Calculated properties

Task: estimate the r2SCAN+rVV10 result for the band of the C-N stretch of N bonded to C and Mo (mixed with the symmetric Mo-N stretch of N bonded to C and Mo; the highest in wavenumber of 3 such; one mode per cell) at the reacting site after the step Si-H* + Mo(NtBu)2(NMe2)2 → Si-Mo(NtBu)2(NMe2)* + HNMe2 on H-passivated Si(100)-2×1 surface made up of H–Si–Si–H dimers (1.2 nm² cell) (remark: not checked against measurements; the product may have lower forms).
Answer: infrared band strength per cell for out-of-plane polarisation 23 km/mol

Q: What does GGA-PBEsol give for the band of the Si-C stretch of CH3 bonded to Si (the lower in wavenumber of 2 such; one mode per cell) at the reacting site after the step N-H* + SiMe2(NMe2)2 → N-SiMe(NMe2)2* + CH4 on β-Si3N4(0001) with 6.0 NH2 and 6.0 NH per nm² (1.5 nm² cell) (remark: not checked against measurements; the product may have lower forms; rough, from few k-points)?
A: The in-plane IR intensity per cell (x + y) is 63 km/mol.

Q: What does r2SCAN+rVV10 give for the band of the O-H stretch of hydrogen-bonded OH bonded to Si (mixed with the O-H stretch of weakly hydrogen-bonded OH bonded to Si; the higher in wavenumber of 2 such; one mode per cell) at the reacting site before the step O-H* + O-Si(nPr)Cl2* → (O)2Si(nPr)Cl* + HCl (earlier: Si(nPr)Cl3 binds at O-H and loses Cl as HCl) on amorphous SiO$_{2}$ surface carrying 4.1 × 10¹⁴ OH/cm² (1.5 nm² cell) (remark: not checked against measurements; one small patch, and a learned potential made the glass)?
A: The infrared band strength per cell for out-of-plane polarisation is 96 km/mol.

Task: estimate the r2SCAN+rVV10 result for the band of the bend of OH bonded to Ga and In (the lower in wavenumber of 2 such; one mode per cell) at the reacting site after the step O-H* + TiCl4 → O-TiCl3* + HCl on amorphous InGaZnO$_{4}$ surface carrying 6.9 × 10¹⁴ OH/cm² (1.2 nm² cell) (remark: not checked against measurements; one small patch, and a learned potential made the glass; the product may have lower forms).
Answer: infrared band strength per cell for out-of-plane polarisation 1.8 km/mol

Task: estimate the GGA-PBEsol result for the band of the in-plane vibration of H bonded to three Ru (the higher in wavenumber of 2 such; 2 modes per cell) at the reacting site after the step H2 → H* + H* (H2 dissociates at a bond to H) on Ru(0001), with a quarter layer of O in hcp hollows (2×2) (1.0 nm² cell) (remark: not checked against measurements; the product may have lower forms).
Answer: infrared band strength per cell for out-of-plane polarisation 0.0 km/mol

Task: estimate the GGA-PBEsol result for the band of the bend of OH bonded to Ga and Hf (mixed with the rock of CH3 bonded to C; the higher in wavenumber of 2 such; one mode per cell) at the reacting site after the step O-H* + GaEt3 → O-GaEt2* + C2H6 on hydroxylated ($\bar{1}$11) surface of monoclinic HfO$_{2}$ with 2.3 terminal OH/nm² and 2.3 bridging OH/nm² (1.3 nm² cell) (remark: not checked against measurements; the product may have lower forms).
Answer: infrared band strength per cell for out-of-plane polarisation 0.3 km/mol

Q: What does GGA-PBEsol give for the band of the antisymmetric C-H stretch of CH3 bonded to Si (4 modes per cell) at the reacting site after the step SiMe3* → SiMe2* + Me* (earlier: SiMe3(NMe2) dissociates at its bond to NMe2) on bare (111)-oriented Ir (1.0 nm² cell) (remark: not checked against measurements; the product may have lower forms)?
A: The infrared band strength per cell for out-of-plane polarisation is 7.5 km/mol.

Task: estimate the rev-vdW-DF2 result for the band of the rock of NH2 bonded to Ga (the lower in wavenumber of 2 such; one mode per cell) at the reacting site after the step N-H* + HfCl4 → N-HfCl3* + HCl on GaN(10$\bar{1}$0) with 1 ML NH$_{2}$ atop surface Ga and 1 ML H atop surface N (one per site) (1.0 nm² cell) (remark: not checked against measurements; the product may have lower forms).
Answer: infrared band strength per cell for out-of-plane polarisation 0.3 km/mol